crystal & system & functional & remark & result \\
\hline
α-cristobalite SiO$_2$(101) surface with a single-silanol density of 4.9 nm⁻² & reaction O-SiH2(NEt2)* → O-SiH2(NHEt)* + CH2=CH2 (alkene elimination; following O-H* + SiH2(NEt2)2 → O-SiH2(NEt2)* + HNEt2; the grafted Si is bonded to one O of the surface), 1.63 nm² cell & r2SCAN+rVV10 & not checked against measurements & net reaction energy to the desorbed, separated products 0.89 eV; reaction energy with products still adsorbed 0.92 eV; desorption energy of the volatile product -0.03 eV \\
otherwise clean Si(001)-2×1 with one P atom replacing the atom at the nearest equivalent top site not bonded to the site & reaction Cl* + H* → HCl(g) (recombinative desorption) at the two atoms of one dimer (Si-Cl and Si-H), 2.36 nm² cell & rev-vdW-DF2//r2SCAN+rVV10 & not checked against measurements & net reaction energy to the desorbed, separated products 2.69 eV \\
reaction HF* → F* + H* on Al-terminated θ-CuAl2(001) precovered with 10.9 F per nm² & 1.46 nm² cell & rev-vdW-DF2 & not checked against measurements; the surface itself rearranges; the layer rearranges into a lower form than its reference; the layer has a lower arrangement that the search missed; the search may have missed a lower arrangement of the layer; may include a further rebuilding of the surface & reaction energy at infinite separation of the adsorbed species -1.88 eV \\
H$_2$O* → OH* + H* on ethylbenzene-precovered Ru(0001) (1.3 molecules/nm²) & 1.59 nm² cell, PhEt: ethylbenzene & RPBE//rev-vdW-DF2 & not checked against measurements & reaction energy at infinite separation of the adsorbed species -0.31 eV \\